Calculated properties

(3 NH<sub>2</sub> + NH<sub>3</sub>)/GaN(0001) with one adsorbate atop every surface Ga, band of the Ga-N stretch of NH3 bonded to Ga (3 modes per cell), 1.0 nm² cell / DFT (PBEsol) (remark: not checked against measurements; the slab has an unscreened polarization field; rough, from few k-points) / IR intensity per cell summed over both in-plane directions: 130 km/mol
clean RuAl(110), N atom (in C6H18N3Sn; bonded to 2 C and Sn; one of 2 alike) of reacted Sn(NMe2)4 (split into C6H18N3Sn (on Al and Ru) and C2H6N (on Al and Ru)), coverage 1.00 per nm² / r²SCAN ΔSCF on r²SCAN+rVV10 geometries (remark: its lab check passed, but had no case like this; other products may be lower) / N 1s binding energy (referenced to the Fermi level, calibrated to one measured line): 397.62 eV
O vacancy with added N near the amorphous Al<sub>2</sub>O<sub>3</sub>/amorphous InGa<sub>3</sub>Zn<sub>2</sub>O<sub>8</sub> interface, 0.7 Å into the amorphous Al2O3 from interface 1 / HISS (remark: one site in one model; includes a wider rearrangement of the stack; the same calculation in HSE06 missed its lab check) / +2/+1 trap level above the valence band edge of amorphous InGa<sub>3</sub>Zn<sub>2</sub>O<sub>8</sub>: 1.67 eV / +1/0 trap level above the valence band edge of amorphous InGa<sub>3</sub>Zn<sub>2</sub>O<sub>8</sub>: 2.48 eV
an isolated pair of neutral Mn and Mo atoms, lowest electronic state found, head-on collision, by centre-of-mass energy / scalar-relativistic ωB97M-V (remark: not checked against measurements) / minimum interatomic separation R<sub>min</sub> in a collision at 1000 eV: 0.593 Å / minimum interatomic separation R<sub>min</sub> in a collision at 3000 eV: 0.4119 Å
step in which adsorbed AlCl2 and adsorbed CuI react to give adsorbed AlCl2I and adsorbed Cu on Al-terminated θ-CuAl2(001) / RPBE//rev-vdW-DF2 (remark: this method puts whole depositions too far uphill; the surface itself rearranges) / surface reaction energy ΔE, each adsorbate in its own cell: 0.29 eV
wurtzite GaN with Ca on 33.3% of the cation sites and Nb on 16.7% of the cation sites, stress-free, one quasi-random Ga24Ca16Nb8N48 cell, single domain / r2SCAN meta-GGA (remark: the same calculation in r2SCAN+rVV10 missed its lab check; uncertain, as one strain is very soft) / piezoelectric tensor component d<sub>31</sub>: -5.4 pm/V / piezoelectric tensor component d<sub>15</sub>: -4.3 pm/V
clean TiN(100), acetic acid adsorbed, 1.16 nm² cell / optB88-vdW//r²SCAN+rVV10 (remark: not checked against measurements; its electronic state is in doubt) / adsorption energy for molecular (undissociated) adsorption, negative if favorable: -1.12 eV
the gas-phase reaction Ta(NtBu)(NMe2)3 + H2O → Ta(NtBu)(NMe2)2(OH) + HNMe2 / CCSD(T)//PBE0-D3(BJ) (remark: not checked against measurements; the reactants first form a complex; the barrier from the reactants' complex may be much higher) / ΔH‡ (298 K), one step, relative to separated reactants: -10.1 kJ/mol
amorphous Ga-Zn oxide (Ga:Zn = 2:1), Ga atom (bonded to 4 O; 2.84 Å from the defect) at interstitial H (charge +1; as a hydroxyl; nearest metals Ga at 2.4 Å, Zn at 2.5 Å, Ga at 2.7 Å, Ga at 2.8 Å and Zn at 2.8 Å) / HSE06 on r²SCAN geometries (remark: such values missed their lab check; a learned potential made the glass) / ⁷¹Ga C_Q: -22.5 MHz
zincblende BP, Sn incorporated on the B sublattice, charge +1, no free-carrier scattering, 1e20 defects/cm³ / HSE06 (partly with r²SCAN force constants) + T-matrix and Boltzmann transport (remark: the same calculation in r2SCAN missed its lab check on dopants that give free carriers; from a small supercell, whose images affect the defect strongly) / lattice thermal conductivity at room temperature with defect scattering from the mass difference only: 149 W/m-K / κ<sub>lat</sub> at room temperature with the defect modeled as a pure force-constant perturbation: 295 W/m-K
cubic Au-Al compound AuAl<sub>2</sub> (Fm-3m), V_Au–N complex, N next to 4 Al / r2SCAN meta-GGA / smallest ħω of the three localized N modes in a rigid host lattice: 35 meV / ħω_2 of N in the frozen host (ω<sub>1</sub> ≤ ω<sub>2</sub> ≤ ω<sub>3</sub>): 63 meV / highest of the three localised-mode energies of nitrogen (frozen host): 63 meV
β-SiC, Cd incorporated on the C sublattice, charge +1, 3 unpaired electrons, no free-carrier scattering, 1e20 defects/cm³ / r²SCAN + T-matrix and Boltzmann transport (remark: this method missed its lab check on dopants that give free carriers; the defect's scattering is probably a little low; leaves out scattering by the defect's spin or reorientation) / average phonon-defect scattering rate at 2 THz due to force-constant changes only: 0.25 ns⁻¹ / average phonon-defect scattering rate at 3 THz due to force-constant changes only: 1.5 ns⁻¹ / average phonon-defect scattering rate at 4 THz due to force-constant changes only: 10 ns⁻¹ / average phonon-defect scattering rate at 6 THz due to force-constant changes only: 89 ns⁻¹ / average phonon-defect scattering rate at 8 THz due to force-constant changes only: 140 ns⁻¹ / average phonon-defect scattering rate at 12 THz due to force-constant changes only: 130 ns⁻¹
wurtzite AlN co-doped with 4.17% C and 4.17% O on the anion sublattice, stress-free, Al48C2N44O2 cell / DFT (PBEsol) / stiffened longitudinal acoustic velocity along c: 10.64 km/s
tetragonal V-Al compound VAl<sub>3</sub> (I4/mmm), (110) surface plane, outer planes as cut: Al2/AlV/Al2/AlV at depths of 0.0/1.3/2.7/4.0 Å, axes: 3.8 × 3.8 × 8.3 Å / r²SCAN+rVV10//rev-vdW-DF2 (remark: not checked against measurements) / work function: 4.01 eV
aqueous-phase reaction of HF<sub>2</sub>⁻ with Si(SiH<sub>3</sub>)<sub>2</sub>(OH)-SiH<sub>3</sub> (Si cluster model) that breaks the Si-Si bond, 3 further explicit waters, etchant at 1 mol/L, associative path / PBE0-D3(BJ)/SMD//B3LYP-D4 (remark: this method missed its lab check; rough, as its top isn't a saddle) / Gibbs free energy barrier at 25 °C (largest rise from the reactants or any preceding minimum): 81.6 kJ/mol / log10(k<sub>Eyring</sub>/s⁻¹) per bond at 25 °C with 1 mol/L etchant: -1.5
trigonal YOF, Ta at an interstitial site / r²SCAN with HSE06 band edges (remark: a lower state may be missing; spin-orbit coupling matters here, and is left out; less sure for a partly filled d or f shell; the host's gap may be too narrow) / (+2/+1) level relative to the valence band maximum: 3.90 eV / (+2/+1) level's depth below the conduction band minimum: 2.74 eV